* Zr6RuSe2 (P-62m): r2SCAN volume 19.9 Å³ per atom
* PtNiO2 (R-3m), (11-20) surface, 5.7 Å film: PBEsol (remark: not the ground state) workfunction 5.03 eV
* HgTl, (110)-cut slab, thickness of about 11 Å, with substitution of the outermost Hg by Li: HSE03 computed electronic band gap 0.00 eV
* Mg4La2RhAg (Amm2), Ag_{i}^× center, 32-atom supercell: r2SCAN maximum host-atom displacement Δr_max 2.737 Å
* Li2SiS3 (Imm2): PBEsol onset energy of strong light absorption (abs. coeff. 10/μm) 4.136 eV, 589 nm reflectivity 16.88 %, refractive index at 589 nm 2.394, extinction coefficient at 589 nm 0.032, refractive index at 193 nm 2.528, extinction coefficient at 193 nm 1.414
* Cd2Hg2STe3 (R3m), As_{S} center, sublattice concentration 1/4: PBEsol computed ε(lowest unoccupied) − ε(highest occupied) 0.000 eV
* BaPtZn (P63/mmc): r²SCAN+SOC (remark: doubtful: it includes the strain energy of another functional's geometry) ΔH_f -0.70 eV per atom
* Ta4Nb2C3 (P3m1), P_{C} center (site 1 of 3), sublattice concentration 1/12: r2SCAN a 3.145 Å, c-axis lattice parameter 14.91 Å, ⟨d_NN⟩ (dopant site, 6-fold coordination) 2.326 Å, change in average atomic volume 2.009 %